Calculated properties

KLi2WO3F3 in P21/m | r2SCAN+rVV10 | atomic volume: 13.1 Å³ per atom
Tl2RuBr6 in C2/m | r2SCAN | atomic volume: 30.6 Å³ per atom
Gd2OsIr3 in R-3m | r2SCAN | ΔE_f: -0.68 eV/atom
K2FeO3F in P-3m1 | r2SCAN | density: 2.71 g/cc | cohesive energy per atom: 4.05 eV/atom
Pb7Cu2O7I4 in Cm | the learned potential PET-MAD, at its own relaxed structure and not DFT's | volume after relaxation with a machine learning potential: 25.31 Å³ per atom | MLIP formation energy (MLIP-relaxed structures): -0.974 eV/atom | machine-learned force field energy above the hull of competing phases at MLFF-optimised geometries: 71 meV per atom
Sr2FeVO6 in Cmmm | r2SCAN+U | ΔE_f: -2.67 eV/atom
HfNbC2 in R-3m | r2SCAN | atomic volume: 11.8 Å³ per atom
Mg2CuAl3 in P63/mmc | r2SCAN | ΔE_f: -0.12 eV/atom